Calculated properties

* hydroxylated m-HfO2(-111), OH_t = 2.3 nm⁻² and OH_br = 2.3 nm⁻² (t = terminal, br = bridging), reaction O-H* + Ta(NMe2)5 → O-Ta(NMe2)4* + HNMe2 (first ligand exchange), periodic surface cell, 1.31 nm²: HSE06-D3(BJ)//r2SCAN+rVV10 (remark: r2SCAN+rVV10 missed its lab check on barriers; a barrierless path may exist) activation barrier from the adsorbed state 0.09 eV, TS energy vs. separated reactants -1.62 eV, reverse reaction barrier relative to the adsorbed product state 0.55 eV, energetic span of the reaction path, desorption included (largest rise from any state to a later one) 0.81 eV
* Ta2Si (I4/mcm), at stoichiometry: r2SCAN + transition-state theory with r2SCAN vibrations (remark: this method missed its lab check on diffusion in compounds; a lower path may exist) local Arrhenius slope −kB ∂ln D/∂(1/T) at 300 °C for net-transport, non-tracer D of Ta within the basal plane 5.81 eV, log10[D_Ta (cm² s⁻¹)] for net mass transport, not tracer diffusion, at 100 °C, ⊥ c -79.6, log10[D_Ta (cm² s⁻¹)] for net mass transport, not tracer diffusion, at 300 °C, ⊥ c -52.2, log10[D_Ta (cm² s⁻¹)] for net mass transport, not tracer diffusion, at 400 °C, ⊥ c -44.6, D0 of Ta for net transport (not tracer), ⟂ c 0.07 cm²/s, basal-plane activation volume ΔV* of the net-transport diffusion coefficient of Ta (not the tracer coefficient) 1.09 atomic volumes